Calculated properties

BaRu6O12 (space group I4/m)
functional: r2SCAN
density: 6.73 g/cm³
energy above competing phases: 14 meV/atom
cohesive energy: 5.26 eV/atom
states at Fermi level: 0.29 per eV per atom

NiMnTi2N4 (space group #25)
functional: r2SCAN
density: 5.13 g/cm³
energy above competing phases: 117 meV/atom
cohesive energy: 5.58 eV/atom
states at Fermi level: 0.30 per eV per atom

Ti3NbFe8Sn4 (space group #221)
functional: r2SCAN
density: 8.26 g/cm³
energy above competing phases: 60 meV/atom
cohesive energy: 4.53 eV/atom
states at Fermi level: 0.43 per eV per atom

Ti3ZnC2 (space group P63/mmc)
functional: PBEsol
density: 5.25 g/cm³
energy above competing phases: 30 meV/atom
states at Fermi level: 0.41 per eV per atom

Zr2AgB3 (space group #160)
functional: r2SCAN
density: 7.02 g/cm³
energy above competing phases: 44 meV/atom
cohesive energy: 6.24 eV/atom
states at Fermi level: 0.34 per eV per atom

AlSi (space group #51)
functional: r2SCAN
density: 2.53 g/cm³
energy above competing phases: 27 meV/atom
cohesive energy: 4.10 eV/atom
states at Fermi level: 0.19 per eV per atom

TaV2C2 (space group I4/mmm)
functional: r2SCAN
density: 9.32 g/cm³
energy above competing phases: 136 meV/atom
cohesive energy: 7.03 eV/atom
states at Fermi level: 0.61 per eV per atom

Cr3Mn3C (space group #227)
functional: r2SCAN
density: 6.62 g/cm³
energy above competing phases: 169 meV/atom
cohesive energy: 3.84 eV/atom
states at Fermi level: 0.30 per eV per atom

ScIn3O6 (space group #148)
functional: r2SCAN
density: 6.46 g/cm³
energy above competing phases: 31 meV/atom
cohesive energy: 5.15 eV/atom

WSe3 (space group #3)
functional: r2SCAN+rVV10
density: 7.26 g/cm³
energy above competing phases: 23 meV/atom
cohesive energy: 4.56 eV/atom

SrInRhO4 (space group #26)
functional: r2SCAN
density: 7.07 g/cm³
energy above competing phases: 19 meV/atom
cohesive energy: 4.90 eV/atom

LaNiInRuO6 (space group #13)
functional: r2SCAN+U
density: 7.20 g/cm³
energy above competing phases: 51 meV/atom

Ti2S (space group #58)
functional: r2SCAN
density: 4.84 g/cm³
energy above competing phases: -46 meV/atom
cohesive energy: 5.32 eV/atom
states at Fermi level: 0.62 per eV per atom
lab value: density = 4.8 g/cm³

Ta4B3 (space group #63)
functional: r2SCAN
density: 14.46 g/cm³
energy above competing phases: 158 meV/atom
cohesive energy: 7.82 eV/atom
states at Fermi level: 0.30 per eV per atom

Cu2NbO4F (space group #14)
functional: r2SCAN
density: 5.34 g/cm³
energy above competing phases: 32 meV/atom
cohesive energy: 5.21 eV/atom

Ba2Sr2BiSbTe (space group Pmc21)
functional: r2SCAN+rVV10
density: 5.00 g/cm³
energy above competing phases: 132 meV/atom
cohesive energy: 3.67 eV/atom

TiW2Ni (space group #131)
functional: r2SCAN
density: 13.50 g/cm³
energy above competing phases: 251 meV/atom
cohesive energy: 6.29 eV/atom
states at Fermi level: 1.36 per eV per atom

MnAl (space group #131)
functional: r2SCAN
density: 4.93 g/cm³
energy above competing phases: 50 meV/atom
cohesive energy: 3.68 eV/atom
states at Fermi level: 0.47 per eV per atom
lab value: MnAl (τ (L1_0), P4/mmm): density = 5.2 g/cm³

Y2NiSiO6 (space group #2)
functional: r2SCAN+U
density: 4.59 g/cm³
energy above competing phases: 87 meV/atom

AlNbMoO7 (space group #12), spin-restricted
functional: r2SCAN+rVV10
density: 4.16 g/cm³
cohesive energy: 6.26 eV/atom

ReFeNi2 (space group Cmcm)
functional: r2SCAN
density: 12.79 g/cm³
energy above competing phases: 192 meV/atom
cohesive energy: 5.31 eV/atom
states at Fermi level: 0.76 per eV per atom

Mo3N4 (space group #57)
functional: r2SCAN
density: 7.51 g/cm³
cohesive energy: 5.67 eV/atom
states at Fermi level: 0.02 per eV per atom

Mg2SiO4 (space group Imma)
functional: r2SCAN
density: 3.48 g/cm³
energy above competing phases: 162 meV/atom
cohesive energy: 5.70 eV/atom
lab value: Mg2SiO4 (forsterite, Pnma): density = 3.22 g/cm³ (theoretical density)

ScMnSi (space group #62)
functional: r2SCAN
density: 4.28 g/cm³
states at Fermi level: 0.71 per eV per atom
lab value: ScMnSi (Fe2P type, P-62m): density = 4.44 g/cm³ (X-ray density, X-ray diffraction)